Task: estimate the RPA@r²SCAN result for orthorhombic Ta₂W₃Pb (space group No. 65).
Answer: enthalpy of formation 0.35 eV atom⁻¹